First-principles data

rubidium copper molybdenum chloride (RbCuMoCl$_6$) (space group C2, monoclinic)
functional: r²SCAN+U+rVV10
Rb 4p electron count per atom (filled states): 6.0
rubidium 4p band centre (filled states only, valence band top at zero): -9.41 eV
Cu 3d electron count per atom (filled states): 9.4
copper 3d band centre (filled states only, valence band top at zero): -2.20 eV
Mo 4d electron count per atom (filled states): 4.5
molybdenum 4d band centre (filled states only, valence band top at zero): -2.66 eV

Mg-Au compound Mg$_8$Au (space group I4/mmm, tetragonal)
functional: r2SCAN
Au 5d electron count per atom (filled states): 9.8
Au 5d-band center vs. E$_F$ (occupied states): -5.07 eV

strontium lead hydride (Sr$_3$PbH$_2$) (space group Cmcm, orthorhombic)
functional: r²SCAN+rVV10
Pb 6s electron count per atom (filled states): 1.8
lead 6s band centre (filled states only, valence band top at zero): -7.58 eV
Pb 6p electron count per atom (filled states): 4.4
lead 6p band centre (filled states only, valence band top at zero): -0.71 eV
H 1s electron count per atom (filled states): 1.6
hydrogen 1s band centre (filled states only, valence band top at zero): -3.79 eV

rubidium chromium molybdenum fluoride (RbCrMoF$_6$) (space group C2/c, monoclinic)
functional: r²SCAN+U
F 2p electron count per atom (filled states): 5.7
fluorine 2p band centre (filled states only, valence band top at zero): -6.02 eV

vanadium ruthenium silicide (VRu$_4$Si$_3$) (space group P4/mmm, tetragonal)
functional: r2SCAN
V 3d electron count per atom (filled states): 3.8
V 3d-band center vs. E$_F$ (occupied states): -2.59 eV
Ru 4d electron count per atom (filled states): 7.5
Ru 4d-band center vs. E$_F$ (occupied states): -3.67 eV
Si 3p electron count per atom (filled states): 2.6
Si 3p-band center vs. E$_F$ (occupied states): -5.51 eV

chromium titanium telluride (CrTi$_4$Te$_8$) (space group C2/m, monoclinic)
functional: r²SCAN+rVV10
Cr 3d electron count per atom (filled states): 4.9
Cr 3d-band center vs. E$_F$ (occupied states): -2.29 eV
Ti 3d electron count per atom (filled states): 2.8
Ti 3d-band center vs. E$_F$ (occupied states): -2.22 eV
Te 5s electron count per atom (filled states): 1.8
Te 5s-band center vs. E$_F$ (occupied states): -11.46 eV

BaCoTaO5 (space group C2/c)
functional: r²SCAN+U
Ba 5p electron count per atom (filled states): 5.9
barium 5p band centre (filled states only, valence band top at zero): -10.34 eV
Co 3d electron count per atom (filled states): 6.8
cobalt 3d band centre (filled states only, valence band top at zero): -4.49 eV
Ta 5d electron count per atom (filled states): 2.3
tantalum 5d band centre (filled states only, valence band top at zero): -3.81 eV

Ag2HgPdCl6 (space group P-1)
functional: r²SCAN+rVV10
Ag 4d electron count per atom (filled states): 9.9
silver 4d band centre (filled states only, valence band top at zero): -2.12 eV
Hg 5d electron count per atom (filled states): 9.9
mercury 5d band centre (filled states only, valence band top at zero): -6.19 eV
Pd 4d electron count per atom (filled states): 8.8
palladium 4d band centre (filled states only, valence band top at zero): -1.94 eV